Computed values

formula & system & method & remark & binding energy (positive if bound) relative to interstitial H 9.5 Å into the Si0.75Ge0.25 (Fermi level at the VBM of Si0.75Ge0.25) [eV] & binding energy (positive if bound) relative to interstitial H 9.5 Å into the Si0.75Ge0.25 (Fermi level at mid-gap of Si0.75Ge0.25) [eV] & binding energy (positive if bound) relative to interstitial H 9.5 Å into the Si0.75Ge0.25 (Fermi level at the CBM of Si0.75Ge0.25) [eV] \\
\hline
SiO2 on Si0.75Ge0.25(110) strained to Si & Si dangling bond (backed by three Si, a centre of the Pb family) with added H near the interface, 1.0 Å into the Si0.75Ge0.25 from interface 1 & r2SCAN & one site in one model; a lower structure may be missing; the same calculation in HSE06 missed its lab check & 2.38 & 2.65 & 2.24 \\